Simulation summary

| crystal | space group | case | method | remark | lowest principal value of the elastic dipole difference, saddle point minus orientation-averaged ground state (positive = expansive) [eV] | intermediate principal value of the saddle-point elastic dipole tensor relative to the orientation-averaged ground state (positive = expansive) [eV] | largest principal value of the saddle-point elastic dipole tensor relative to the orientationally averaged ground-state dipole tensor (positive for lattice expansion) [eV] |
|---|---|---|---|---|---|---|---|
| bcc Nb | - | diffusion of Nb-site Ti via Nb vacancies, path: the lowest for long-range travel | r²SCAN | a rival form or path lies close; an unconfirmed saddle; the same calculation in PBEsol missed its lab check | -5.9 | 1.9 | 2.1 |
| cubic Y2O3 | #206 | As interstitial migration, path: the lowest for long-range travel, charge +3 | HSE06 | not checked against measurements | -1.0 | 5.1 | 13.8 |
| cubic TaC | - | He interstitial migration, path: the lowest for long-range travel | r²SCAN | not checked against measurements | -10.8 | 9.3 | 13.9 |
| zinc-blende ZnS | #216 | B interstitial migration, path: the lowest for long-range travel, charge +3 | HSE06 | a rival form or path lies close; not checked against measurements | -7.0 | -5.0 | -0.1 |
| cubic InP | #216 | diffusion of In-site Fe via In vacancies, path: the lowest for long-range travel, charge -3 | HSE06 | a rival form or path lies close; the same calculation in r2SCAN missed its lab check | -4.8 | -2.2 | 3.0 |
| wurtzite BeO | P63mc | N migration by the vacancy mechanism, path: the lowest for long-range travel within one plane, on O's site, paired with a vacancy of O, charge -1 | r²SCAN | a rival form or path lies close; not checked against measurements | 2.7 | 3.6 | 12.9 |
| C-type Sc2O3 | - | Sn interstitial migration, path: the lowest for long-range travel, charge +4 | r²SCAN | a rival form or path lies close; not checked against measurements | 4.9 | 11.9 | 16.3 |
| α-quartz GeO2 | #152 | Br interstitial migration, path: the lowest for long-range travel along one line, charge -1 | HSE06 | a rival form or path lies close; not checked against measurements | 0.2 | 1.8 | 4.1 |
| sinoite (Si2N2O) | - | Ca interstitial migration, path: the lowest for long-range travel along one line, charge +2 | HSE06 | not checked against measurements | -3.0 | -0.7 | 10.1 |
| MgO | Fm-3m | C migration by the vacancy mechanism, path: the lowest for long-range travel, on O's site, paired with a vacancy of O, charge -2 | r²SCAN | a rival form or path lies close; not checked against measurements | -0.6 | 3.2 | 23.2 |
| anatase (TiO2) | - | Pd interstitial migration, path: the lowest for long-range travel, charge +2 | PBEsol | not checked against measurements | -2.4 | 4.4 | 9.1 |
| diamond-cubic Ge | #227 | O interstitial migration, path: the lowest for long-range travel, charge 0 | DD-r2SCAN | the same calculation in r2SCAN missed its lab check | -9.5 | 0.5 | 5.8 |